Calculated properties

Formula  System  Method  Remark  0/-1 trap level above the valence band edge of amorphous Y2O3 [eV]
hydrogen interstitial near the heterointerface of an amorphous Y2O3 film on amorphous SiO2  depth of 2.0 Å in amorphous SiO2 from interface 1, 1 O neighbor(s) in charge state +1, 1 Si neighbor(s) in charge state -1  HISS  one site in one model; a metastable level in HSE06; includes a wider rearrangement of the stack; the H stays a proton, with its electrons on the stack's own atoms; not converged with the cell's size; the same calculation in HSE06 missed its lab check  1.89